Li1 Na3 O5 W1 (P-1), (001)-oriented surface / r2SCAN meta-GGA / surface energy 0.6 J/m2
Cd1 S4 Zn3 (P-43m), (110)-oriented surface / r2SCAN+rVV10 / surface energy 0.7 J/m2
B2 Nb2 W1 (P4/mbm), (201)-oriented surface / r2SCAN meta-GGA / surface energy 3.2 J/m2
La7 N16 O8 Ta8 V1 (P1), (010)-oriented surface / r2SCAN meta-GGA / surface energy 1.3 J/m2
rutile TaO2 (P4_2/mnm), (001)-oriented surface / r2SCAN meta-GGA / surface energy 1.4 J/m2
beta-CuSCN (R3m), (10-11)-oriented surface / r2SCAN meta-GGA (remark: may be polar) / surface energy 0.3 J/m2
Ag16 Ga15 In1 S8 Se24 (P1), (121)-oriented surface / r2SCAN meta-GGA (remark: perhaps lowered by a distortion) / surface energy 0.5 J/m2
LTT La2NiO4, (113)-oriented surface / r2SCAN+U / surface energy 1.2 J/m2
Pd6SnSb (P4/mmm), (201) surface / r2SCAN meta-GGA / surface energy 1.1 J/m2
BaRh3Sb2 (C2/m), (100) surface / r2SCAN meta-GGA / surface energy 0.8 J/m2
A15 Mo3Si (Pm-3n), (321) surface / DFT (PBEsol) / surface energy 3.1 J/m2
Mo2 O11 V2 (R-3m), (11-23)-oriented surface / r2SCAN+U (remark: perhaps lowered by a distortion) / surface energy 0.1 J/m2